compound & space group & system & method & remark & E$_{surf}$ [J m⁻²] \\
\hline
hexagonal nickel iridium antimonide (NiIrSb) & P6$_{3}$/mmc & (11$\bar{2}$1) slab, no spin & DFT (r2SCAN) & perhaps lowered by a distortion & 0.5 \\
orthorhombic zirconium iridium silicide (ZrIrSi) & Pnma & (201) slab & DFT (r2SCAN) & - & 2.4 \\